ScTa4Fe5 (P4/mmm), (110) surface, 8.6 Å film / PBEsol / net magnetization 0.01 Bohr magnetons per atom
Ba2Rh (P-3m1), (11-20) surface, 6.6 Å film / BEEF-vdW / work function φ 2.43 eV
LaY2Cu (P4/mmm) / MACE-MPA-0 (machine-learned potential) / lowest zone-center optical phonon frequency (negative if imaginary) 54.48 cm-1
Ge13Si (R3), neutral Ge vacancy (site 2 of 5), 42-atom cell, Si-rich / MACE-MPA-0 (machine-learned potential) / formation enthalpy 1.84 eV